Calculated properties

At the HSE06 on r²SCAN+rVV10 geometries level, a periodic stack of TiO$_2$ and SnO$_2$ (001) layers sharing one rutile lattice (2 and 1 cation planes in turn, stress-free) (remark: not checked against measurements; the rutile cell can't hold a distortion that may lower it) shows a ΔE relative to 0.667 TiO$_2$ (rutile) + 0.333 SnO$_2$ (rutile) of 86.2 meV per formula unit.